First-principles data

Task: estimate the MACE-MPA-0 (machine-learned potential) result for Rh5SiGe2 (#26).
Answer: speed of sound (shear waves, polycrystal) 2.691 km/s and θD from elastic constants 372.1 K

Task: estimate the MACE-MPA-0 (machine-learned potential) result for Al2Ga2Se3S2 (#8).
Answer: speed of sound (shear waves, polycrystal) 1.953 km/s and θD from elastic constants 235.0 K

Task: estimate the GGA-PBEsol result for Fe3CoPt4 (#123).
Answer: speed of sound (shear waves, polycrystal) 2.684 km/s and θD from elastic constants 376.5 K

Task: estimate the GGA-PBEsol result for Cd3Zn3S4Se2 (#5).
Answer: speed of sound (shear waves, polycrystal) 2.154 km/s and θD from elastic constants 253.8 K

Q: What does PET-OMat-S (machine-learned potential) give for CoRu3Ni2Ga6 (#107)?
A: The speed of sound (shear waves, polycrystal) is 2.726 km/s and the θD from elastic constants is 385.1 K.

Task: estimate the GGA-PBEsol result for BaSrRh6Zn4 (#191).
Answer: speed of sound (shear waves, polycrystal) 2.435 km/s and θD from elastic constants 313.6 K

Task: estimate the r²SCAN result for CdHgZn2Te4 (I-4).
Answer: speed of sound (shear waves, polycrystal) 1.751 km/s and θD from elastic constants 184.6 K

Task: estimate the GGA-PBEsol result for CsK2Cr3Te6 (#12).
Answer: speed of sound (shear waves, polycrystal) 1.981 km/s and θD from elastic constants 212.5 K

Q: What does GGA-PBEsol give for NaLiB12C2 (#6)?
A: The speed of sound (shear waves, polycrystal) is 8.570 km/s and the θD from elastic constants is 1420 K.

Task: estimate the MACE-MPA-0 (machine-learned potential) result for Sc6Hf3TiN8 (#8).
Answer: speed of sound (shear waves, polycrystal) 3.459 km/s and θD from elastic constants 491.2 K

Q: What does MACE-MPA-0 (machine-learned potential) give for Ag3Au3In2 (#5)?
A: The speed of sound (shear waves, polycrystal) is 1.175 km/s and the θD from elastic constants is 148.7 K.

Q: What does PET-OMAD-S (machine-learned potential) give for TaNb2Mo9 (#71)?
A: The speed of sound (shear waves, polycrystal) is 2.769 km/s and the θD from elastic constants is 369.1 K.

Task: estimate the GGA-PBEsol result for RbKBi2O4 (#5).
Answer: speed of sound (shear waves, polycrystal) 1.575 km/s and θD from elastic constants 192.2 K

Task: estimate the rigid-ion Morse (force field) result for SrCaGe4O10 (#1) (remark: doubtful).
Answer: speed of sound (shear waves, polycrystal) 3.191 km/s and θD from elastic constants 464.2 K

Task: estimate the MACE-MPA-0 (machine-learned potential) result for ordered Zn0.25Hg0.75Se (#8).
Answer: speed of sound (shear waves, polycrystal) 1.401 km/s and θD from elastic constants 152.6 K

Q: What does EAM (force field) give for Fe2Pd3Pt3 (#69) (remark: not the ground state)?
A: The speed of sound (shear waves, polycrystal) is 2.165 km/s and the θD from elastic constants is 302.6 K.

Task: estimate the PET-MAD-S 1.6 (machine-learned potential) result for Li4NbSnF12 (#12).
Answer: speed of sound (shear waves, polycrystal) 3.290 km/s and θD from elastic constants 492.8 K

Task: estimate the GGA-PBEsol result for Sc3InSi4O14 (#166).
Answer: speed of sound (shear waves, polycrystal) 5.459 km/s and θD from elastic constants 861.0 K

Task: estimate the PET-OMAD-S (machine-learned potential) result for IrPtPd2Ge4 (#6).
Answer: speed of sound (shear waves, polycrystal) 2.218 km/s and θD from elastic constants 295.6 K

Task: estimate the MACE-MPA-0 (machine-learned potential) result for MgPt4Ni3Pd (#42).
Answer: speed of sound (shear waves, polycrystal) 2.283 km/s and θD from elastic constants 314.6 K

Task: estimate the HSE result for Nb4B7C (#187).
Answer: speed of sound (shear waves, polycrystal) 5.689 km/s and θD from elastic constants 882.0 K

Task: estimate the PET-OMAD-S (machine-learned potential) result for Ba4Ca4Zn3Cd (#8).
Answer: speed of sound (shear waves, polycrystal) 1.592 km/s and θD from elastic constants 157.4 K

Task: estimate the PET-OMat-S (machine-learned potential) result for Na2LaYTeS3 (Pm).
Answer: speed of sound (shear waves, polycrystal) 2.218 km/s and θD from elastic constants 245.5 K

Q: What does GGA-PBEsol give for RuCo2GeSi2 (#99)?
A: The speed of sound (shear waves, polycrystal) is 2.461 km/s and the θD from elastic constants is 366.1 K.